DFT results

beta-CSi, (B_C + B_C) complex, 3C polytype, charge -1, spin 1/2, about C2v symmetry, nucleus: Si with 4 C at 1.88 to 1.89 Å, 4.79 Å from the atom with the most spin, mean of 2 alike by r²SCAN on HSE06 geometries (remark: the isotropic part lacks core polarization) → isotropic hyperfine constant a(²⁹Si) -5.09 MHz, anisotropic ²⁹Si hyperfine constant b (A∥ = a + 2b) -1.62 MHz
diamond cubic Si, (Au_Si + Sn_Si) complex, charge +1, spin 1, about C3v symmetry, nucleus: Si with 3 Si at 2.34 to 2.36 Å and 1 Au at 2.42 Å, 2.42 Å from the atom with the most spin, mean of 3 alike by PBEsol on HSE06 geometries (remark: the ground state is unsure; the isotropic part lacks core polarization) → isotropic hyperfine constant a(²⁹Si) -25.2 MHz, anisotropic ²⁹Si hyperfine constant b (A∥ = a + 2b) -11.2 MHz